Computed values

Crystal; Space group; System; Theory; Cell volume per atom [Å³ per atom]
Ga2InN3; R3; -; DFT-r2SCAN; 12.8
Ga4Al3As7; Cm, no. 8; +2.4% biaxial strain in the (100) plane; DFT (LDA); 23.2
SiSn; P63/mmc, no. 194; -; GFN1-xTB (tight binding); 18.8
Co2Ni2SiGe3; Pm; +1.6% biaxial strain in the (001) plane; DFT (LDA); 12.4